Calculated properties

With LDA, we obtain for manganese aluminum boride MAB phase (-2.4% biaxial strain in the (100) plane) a net magnetization of 0.00 Bohr magnetons per atom.
Calculations on Zr3Bi2As (#63) (on the lattice of Zr3Bi2Sb) with r²SCAN yield a calculated band gap Eg of 0.00 eV.
With revM11, we obtain for Y3ScO6 (#146) (-0.8% uniaxial strain along [0001]) a calculated minimum direct energy gap of 11.55 eV.
With SevenNet-l3i5 (machine-learned potential), we obtain for Cr2Ir3 (I4/mmm) (remark: without LO-TO splitting) a maximum zone-center phonon frequency (no LO-TO splitting) of 294 cm-1.
With PET-MAD-S 1.6 (machine-learned potential), we obtain for Fr3RbBrCl3 (#38) a wavenumber of the lowest-lying optical phonon at the Brillouin zone centre (negative if imaginary) of 19.41 cm-1.
With WC, we obtain for Sc3FeO6 (#36) (spins alternating (001) planes) a net magnetization of 0.00 Bohr magnetons per atom.
With HSE, we obtain for Cu4Cd2SnSiS2Se6 (#8) (+3% uniaxial strain along [001], other dimensions held) a mean nearest-neighbour distance of 2.379 Å, a distance from tin to the closest atom in its first coordination shell of 2.437 Å and a d_max from Sn to its first coordination shell of 2.553 Å.
Calculations on PbZn5S4Te2 (#146) with TASK yield a strong optical absorption onset E_onset at 10 μm⁻¹ of 3.844 eV, an optical reflectance for 589 nm light of 17.85 %, a n at 589 nm of 2.463, an optical constant k at λ = 589 nm of 0.000, a n at 193 nm of 2.232 and an optical constant k at λ = 193 nm of 1.700.
With GGA-PBEsol, we obtain for α-cristobalite GeO2 (P41212) (-2.4% uniaxial strain along [110], other dimensions held) a CBM effective mass of 0.44 mₑ.
Calculations on NiPtAgCuTi4 (#25) with EAM (force field) (remark: doubtful: it relaxed to a cell whose proportions differ from the given one's by over 8%) yield a VRH shear modulus G of 36.41 GPa, an aggregate Young's modulus Y (VRH) of 99.46 GPa, a Voigt-Reuss-Hill Poisson ratio ν_VRH of 0.366, an isotropic aggregate VP of 4.593 km s⁻¹, a S-wave velocity of the polycrystalline material of 2.111 km s⁻¹ and a Debye temperature from elastic wave velocities of 283.0 K.
Calculations on Au2ZnSiSe4 (#31) (-3% uniaxial strain along [001]) with r²SCAN (remark: doubtful) yield a CBM effective mass of 0.39 mₑ.
With GGA-PBEsol, we obtain for Ni6PtGe4 (#156) (+1.5% shear strain between [11-20] and [0001]) a density of electronic states g(E) within roughly 0.4 eV on either side of the Fermi level of 0.580 states/eV per atom, a strain energy of 0.221 meV per atom and a shear stress τ of 0.403 GPa.
With r²SCAN, we obtain for FeNi2Co2Pt4 (#8) an average distance from the Ni site to its 12 nearest neighbors of 2.649 Å.
Calculations on IrN2 (P21/c) (+0.5% uniaxial strain along [010]) with PET-OMat-S (machine-learned potential) yield a strain energy of 0.565 meV per atom and an applied uniaxial stress (σ > 0 for tension) of 3.972 GPa.
With r²SCAN, we obtain for CaAu4Sb2 (#166) a formation energy from the elements of -0.33 eV/atom.
Calculations on Cs2LiBiI6 (#225) with HSE yield a calculated band gap Eg of 2.82 eV.
With HSEsol, we obtain for AlCoNiCu (#47) (remark: doubtful) a bulk modulus K of 156 GPa.
Calculations on BaSrRhH5 (#44) (+2.4% uniaxial strain along [100]) with DD-PBE0 yield a calculated minimum direct energy gap of 1.168 eV.
Calculations on SrPdF6 (#148) with r²SCAN yield a VRH shear modulus G of 8.17 GPa, an aggregate Young's modulus Y (VRH) of 21.95 GPa, an elastic tensor component C11 of 34.40 GPa, an elastic tensor component C12 of 13.74 GPa and an elastic tensor component C13 of 17.98 GPa.
With optB88-vdW, we obtain for Ag7In (Fm-3m) a density of electronic states g(E) within roughly 0.2 eV on either side of the Fermi level of 0.200 states/eV per atom.
With rMS-RPBEl, we obtain for Y2BiS2 (I4/mmm) a density of electronic states g(E) within roughly 0.2 eV on either side of the Fermi level of 0.463 states/eV per atom.
Calculations on ZrPd5Ga (P4/mmm) (-2% uniaxial strain along [001]) with r²SCAN yield a lattice constant a of 4.049 Å, a lattice parameter c of 6.838 Å, a ρ_calc of 10.27 g/cc, a mean nearest-neighbour distance of 2.593 Å, a distance from gallium to the closest atom in its first coordination shell of 2.510 Å and a d_max from Ga to its first coordination shell of 2.510 Å.
With HSE06+D3, we obtain for α-tetrafluoromethane a distance from fluorine to the closest atom in its first coordination shell of 1.325 Å and a d_max from F to its first coordination shell of 1.326 Å.
With HSE, we obtain for Fe2Co (#164) (+2.4% biaxial strain in the (0001) plane) a calculated band gap Eg of 0.00 eV.